Simulation summary

Within RPBE//rev-vdW-DF2, HfI₄ (space group C2/c, monoclinic) (remark: not checked against measurements; has imaginary modes) is found to have a formation energy (from solid Hf and I₂ gas) of -0.91 eV per atom. Within r2SCAN+rVV10//rev-vdW-DF2, gamma-Nb4N3 (space group I4/mmm) (remark: not checked against measurements) is found to have a formation energy of -1.20 eV per atom. WAl₅ (space group P6₃22, hexagonal) was studied in RPBE//rev-vdW-DF2, where its formation energy equals -0.15 eV per atom. NbI₅ (space group P1̄, triclinic) was studied in RPBE//rev-vdW-DF2 (remark: not checked against measurements; has imaginary modes), where its formation energy (from solid Nb and I₂ gas) equals -0.43 eV per atom.